TaRhIr2 (P4/mmm), on the lattice of TaRhCo2
functional: WC
DOS within ~0.2 eV of EF: 0.314 states/eV per atom
mean carrier speed at the Fermi energy: 7.449 10⁵ m/s

Mo1 Nb1 O8 Ti2 (C2/m), -1% biaxial strain in the (010) plane
functional: DFT-PBE
net magnetization: 0.17 μ_B/atom

Mo1 Nb1 S4, nanosheet, -1% biaxial strain in its plane
functional: MS2
DOS within ~0.2 eV of EF: 0.454 states/eV per atom

Nb1 S1 Se1 (R3m)
functional: DFT-PBE
density of states at the Fermi energy: 0.919 states/eV per atom
mean carrier speed at the Fermi energy: 2.465 10⁵ m/s

Ba1 Ir6 Sc1 Si4 (P6/mmm)
functional: DFT (LDA)
remark: doubtful: it includes the strain energy of another functional's geometry
formation energy: -0.71 eV per atom

K2 O6 Sb1 Ta1 (R-3), on the lattice of Ag2TaSbO6
functional: DFT-PBE
lowest optical phonon frequency at Γ (imaginary shown as negative): 121.8 cm⁻¹
one-third of the trace of the high-frequency dielectric tensor: 4.413
n∞ (orientational average): 2.101
Δn (ne − no): 0.015

Ga3P2As (P3m1), on the lattice of Al3P2As
functional: GW (G0W0 from PBE)
computed lowest direct bandgap: 2.099 eV

cubic perovskite CsMgF3
functional: WC
B0: 69 GPa

Al2SnO5 (P-1), +1.6% biaxial strain in the (001) plane
functional: SevenNet-l3i5 (machine-learned potential)
total energy per atom referenced to zero strain: 3.604 meV per atom
average in-plane stress (σxx + σyy)/2 (tensile > 0): 3.238 GPa

Al1 B6 P7 (R3m)
functional: revPBE+D3(BJ)
formation energy: -0.39 eV per atom

La3AlC (Pm-3m)
functional: DFT-PBEsol
DOS within ~0.2 eV of EF: 0.798 states/eV per atom
shear modulus (VRH average): 34.69 GPa
aggregate Young's modulus Y (VRH): 87.19 GPa
elastic tensor component C11: 108.5 GPa
elastic tensor component C12: 35.28 GPa
elastic tensor component C44: 33.45 GPa

Nb1 O4 Y1 (P-4m2), at 4 GPa
functional: revTPSS
remark: doubtful
conduction-band effective mass: 0.58 m_0

HfNbS4, sheet, +1.2% uniaxial strain along a shortest lattice vector
functional: DFT-PBEsol
unit cell dimension a: 3.476 Å
lattice parameter b: 5.974 Å
mean NN distance: 2.480 Å
z_max − z_min of the atomic positions: 3.000 Å
shortest S–neighbor distance in the first coordination shell: 2.466 Å
longest S–X distance (X = first-shell neighbor): 2.517 Å

Bi2 Mg1 O6 Ti1 (R-3), -3% biaxial strain in the (0001) plane
functional: vdW-DF
computed bandgap: 2.27 eV

ordered Nb0.5Ta0.5Si (Immm)
functional: DFT-PBE
volume: 15.8 Å^3/atom

ordered NaTa0.5Nb0.5O3 (P4/mmm), -1.5% biaxial strain in the (001) plane
functional: PBE0@PBE
computed lowest direct bandgap: 4.653 eV